Calculated properties

r2SCAN-D4//PBE0-D3(BJ) predicts that the gas-phase reaction SnH2 → Sn + H2 (remark: not checked against measurements; spin-orbit coupling is treated only roughly) has a reaction enthalpy at 298 K of 56.4 kJ/mol.
scalar-relativistic r2SCAN gives the isolated neutral Tc–I diatomic system (lowest electronic state found) a highest occupied orbital energy (2.4 Å apart) of -4.21 eV.
r2SCAN meta-GGA predicts that Cu on Zn's site next to interstitial H in wurtzite ZnO [P63mc] (charge 0, Cs symmetry) has a bond length H-O (at the defect) of 0.986 Å, a distance H···O (to the nearest acceptor that the defect's H faces) of 2.455 Å and a net spin moment of 0 μB.
r2SCAN+rVV10 gives the etch reaction HfF4(s) + 4 HCOOH(g) → Hf(HCOO)4(g) + 4 HF(g) of HfF4 bulk [C2/c] an overall reaction energy per atom removed of 3.32 eV.